Simulation summary

formula & space group & case & method & atomic volume [A^3/atom] \\
\hline
MoCrGe2S2 & P2/m & +3% biaxial strain in the (001) plane & PET-OMat-S (machine-learned potential) & 18.2 \\
cubic ruthenium tetroxide & - & at p = 1 GPa & rev-vdW-DF2 & 14.3 \\
GaInPSb & R3m & under uniaxial strain of -1.6% in the [0001] direction & revPBE+D3 & 27.2 \\
Ge$_{4}$Si$_{3}$ & R3m & (0001) plane strained biaxially by -1.2% & Tersoff (force field) & 21.1 \\